With PBEsol, we obtain for the Σ3 (112)[1-10] symmetric tilt grain boundary in CsCl-type IrAl (uniaxial strain along the GB normal at 0 K with no lateral strain, 40-site bicrystal supercell, shortest dimension 4.2 Å, 12 Å between GBs, E_cut = 450 eV, zero strain at the clean bicrystal length, positive in tension) a normal stress (at 0% strain) of 0.1 GPa, a normal stress (at 3% strain) of 10.8 GPa, a normal stress (at 6% strain) of 18.6 GPa, a normal stress (at 9% strain) of 24.3 GPa, a normal stress (at 12% strain) of 28.4 GPa and a normal stress (at 13.5% strain) of 29.9 GPa.

Calculations on the Σ5 (210)[001] symmetric tilt grain boundary in L12 Al3Sc (uniaxial strain along the GB normal at 0 K with no lateral strain, 56-site bicrystal supercell, shortest dimension 4.1 Å, 13 Å between GBs, E_cut = 450 eV, zero strain at the clean bicrystal length, positive in tension) with RPBE (remark: not fully relaxed) yield a normal stress (at 18% strain) of 7.5 GPa.

With RPBE, we obtain for the Σ43 (335)[1-10] symmetric tilt grain boundary in fcc Cu (uniaxial strain along the GB normal at 0 K with no lateral strain, 44-site bicrystal supercell, shortest dimension 2.5 Å, 12 Å between GBs, E_cut = 450 eV, zero strain at the clean bicrystal length, positive in tension) (remark: the cell's two boundaries interact) a normal stress (at 16.5% strain) of 13.6 GPa.

With RPBE, we obtain for the hcp Ru symmetric tilt grain boundary with boundary plane (30-31) and tilt axis [1-210] (uniaxial strain along the GB normal at 0 K with no lateral strain, 60-site bicrystal supercell, shortest dimension 2.7 Å, 12 Å between GBs, E_cut = 450 eV, zero strain at the clean bicrystal length, positive in tension) (remark: a lower structure of the boundary may exist; the cell's two boundaries interact) a normal stress (at 14.25% strain) of 26.6 GPa.

Calculations on Ga substituting for Ag at the Σ9 (221)[1-10] symmetric tilt grain boundary in fcc Ag (one Ga atom per 0.51 nm² of boundary, pulled along its normal at 0 K with the lateral lattice held, 80-site bicrystal 5.8 Å across at its narrowest with boundaries 14 Å apart, strain counted from the clean bicrystal's length, tension positive) with PBEsol (remark: a rearranged structure's, as it has already given way in part) yield a normal stress (at 12% strain) of 8.3 GPa, a normal stress (at 15% strain) of 8.8 GPa and a normal stress (at 15.75% strain) of 9.1 GPa.

Calculations on a perfect crystal of fluorite NiSi2 (pulled normal to (111) at 0 K with the lateral lattice held and no shear, in its smallest cell, which allows no slip, tension positive) with RPBE yield a normal stress (at 36% strain) of 24.3 GPa, a normal stress (at 39% strain) of 24.4 GPa, a normal stress (at 39.75% strain) of 24.4 GPa, a normal stress (at 40.5% strain) of 24.4 GPa, a normal stress (at 42% strain) of 24.3 GPa and a normal stress (at 45% strain) of 23.9 GPa.

With RPBE, we obtain for the Σ9 (221)[1-10] symmetric tilt grain boundary in fcc Al (pulled along its normal at 0 K with the lateral lattice held, 80-site bicrystal 5.6 Å across at its narrowest with boundaries 14 Å apart, 450 eV cutoff, strain counted from the clean bicrystal's length, tension positive) a normal stress (at 0% strain) of 0.4 GPa, a normal stress (at 3% strain) of 3.0 GPa, a normal stress (at 6% strain) of 4.8 GPa, a normal stress (at 9% strain) of 6.2 GPa, a normal stress (at 12% strain) of 6.6 GPa and a normal stress (at 15% strain) of 7.2 GPa.

Calculations on Zr substituting for Ni at the Σ5 (210)[001] symmetric tilt grain boundary in CsCl-type NiAl (one Zr atom per 0.37 nm² of boundary, pulled along its normal at 0 K with the lateral lattice held, 88-site bicrystal 5.7 Å across at its narrowest with boundaries 14 Å apart, strain counted from the clean bicrystal's length, tension positive) with RPBE (remark: a rearranged structure's, as it has already given way in part) yield a normal stress (at 12% strain) of 7.5 GPa, a normal stress (at 15% strain) of 10.5 GPa, a normal stress (at 16.5% strain) of 11.7 GPa, a normal stress (at 17.25% strain) of 12.2 GPa and a normal stress (at 18% strain) of 9.6 GPa.